Crystal & Symmetry & Functional & Remark & Result \\
\hline
Ge$_{2}$C$_{3}$ & I$\bar{4}$m2 & DFT-PBEsol & - & volume 11 Å³ per atom \\
B$_{5}$N$_{2}$SbPAs & Cm & SevenNet-l3i5 (machine-learned potential) & doubtful: it relaxed to a cell whose proportions differ from the given one's by over 8% & volume 11 Å³ per atom \\
ScZn$_{2}$In & P4/mmm & DFT-PBEsol & - & C$_{13}$ 60.89 GPa; C$_{33}$ 116.8 GPa; C$_{44}$ 56.53 GPa; ħω_p (directional average) 6.032 eV; Drude ħω_p (ab-plane component) 5.766 eV; Drude plasma frequency for light polarized along c 6.531 eV \\
Ti$_{2}$CN & Pmmn & DFT (LDA) & - & average DOS within approximately ±0.2 eV of the Fermi level 0.281 states/eV per atom \\